DFT results

Q: What does DFT-PBEsol give for a neutral Sn vacancy in SnCu₂Zr [P6₃/mmc] (32-atom supercell)?
A: The density of states N(E) averaged over approximately EF ± 0.4 eV is 0.291 states/eV per atom.

Task: estimate the DFT-r2SCAN result for PtFe₂Ni₃ [P1].
Answer: density of states N(E) averaged over approximately EF ± 0.4 eV 0.755 states/eV per atom, spin polarization around the Fermi energy -61.73 % and maximum spin magnetic moment on a single atom 3.090 μ_B

Q: What does DFT-PBEsol give for Sn₄Cu₃AuSr₂ [C222]?
A: The density of states N(E) averaged over approximately EF ± 0.4 eV is 0.401 states/eV per atom.

Q: What does r2SCAN+rVV10 give for Ni-site Zn in Sn₄AuNi₂ [R3̄m] (1 of 8 replaced)?
A: The density of states N(E) averaged over approximately EF ± 0.4 eV is 0.358 states/eV per atom.

Q: What does r2SCAN+rVV10 give for a neutral Y-on-Zn antisite in Y4ZnN3 [P63/mmc] (48-atom cell)?
A: The density of states N(E) averaged over approximately EF ± 0.4 eV is 0.417 states/eV per atom.

Q: What does DFT-r2SCAN give for Mo-site Re in MoN [P3m1] (1 of 18 replaced)?
A: The density of states N(E) averaged over approximately EF ± 0.4 eV is 0.532 states/eV per atom.

Task: estimate the HSE12s result for Ge-site Ga (site 1 of 3) in AgPd₃La₂Ge₄ [C222] (1 of 12 replaced).
Answer: density of states N(E) averaged over approximately EF ± 0.4 eV 0.387 states/eV per atom

Task: estimate the DFT-PBEsol result for C-site P (site 3 of 3) in Cr₂Ti₄C₃N₃ [P3m1] (1 of 12 replaced).
Answer: density of states N(E) averaged over approximately EF ± 0.4 eV 0.361 states/eV per atom, spin polarization around the Fermi energy -3.57 %, total spin moment per cell 9.507 μ_B and maximum spin magnetic moment on a single atom 2.002 μ_B

Task: estimate the r2SCAN+rVV10 result for Mo-site W (site 2 of 2) in TaMo₂VS₈ [Pmm2] (1 of 4 replaced).
Answer: density of states N(E) averaged over approximately EF ± 0.4 eV 0.461 states/eV per atom

Task: estimate the HSE06+D3(BJ) result for Hf-site Nb (site 1 of 3) in Ti₂Hf₃Se₉Te [P3m1] (1 of 9 replaced).
Answer: density of states N(E) averaged over approximately EF ± 0.4 eV 0.218 states/eV per atom

Task: estimate the DFT-r2SCAN result for a neutral Ge vacancy (site 5 of 8) in SnGe₈C [Cm] (30-atom supercell) (remark: doubtful: the cells may differ in a second way, such as a distortion that only some of them made, so their differences needn't come from the stated change).
Answer: density of states N(E) averaged over approximately EF ± 0.4 eV 0.206 states/eV per atom

Q: What does DFT-r2SCAN give for Ir₄SeO₇ [R3̄] (two dopants in close proximity)?
A: The density of states N(E) averaged over approximately EF ± 0.4 eV is 0.576 states/eV per atom.